KFeCl3 (C2/m) | r2SCAN | magnetic moment: 0.80 μ_B/atom
Pd2Au3Sn2(001) surface (C2/m), 7.7-Å-thick slab | WC | surface energy: 1.24 J m-2